DFT results

- ScYCSe in P-6m2: DFT-r2SCAN volume-normalized absorption cross section of a small nanosphere in water (400–700 nm) 12 μm²/μm³, volume-normalized absorption cross section of a small nanosphere in water (700–1350 nm) 2.5 μm²/μm³
- Zr4ZnN3 in P63/mmc: DFT-r2SCAN volume-normalized absorption cross section of a small nanosphere in water (400–700 nm) 23 μm²/μm³, volume-normalized absorption cross section of a small nanosphere in water (700–1350 nm) 4.5 μm²/μm³
- Sc2CuAu in P4/mmm: DFT-r2SCAN volume-normalized absorption cross section of a small nanosphere in water (400–700 nm) 26 μm²/μm³, volume-normalized absorption cross section of a small nanosphere in water (700–1350 nm) 9.2 μm²/μm³
- Ga2PdRh3 in Pmc21: DFT-r2SCAN volume-normalized absorption cross section of a small nanosphere in water (400–700 nm) 15 μm²/μm³, volume-normalized absorption cross section of a small nanosphere in water (700–1350 nm) 3.4 μm²/μm³